DFT results

PET-OMat-S (machine-learned potential) predicts that ordered Ga0.5Al0.5N in P3m1 (P3m1 ordering, 17% unlike pairs) has an energy relative to the P3m1 ordering with 33% unlike pairs of -0.425 meV per atom.
PBEsol+D3(BJ) predicts that ordered Mg0.5Zn0.5O in P3m1 (P3m1 ordering, 17% unlike pairs) (remark: doubtful: it includes the strain energy of another functional's geometry) has an energy relative to the P3m1 ordering with 33% unlike pairs of 2.247 meV per atom.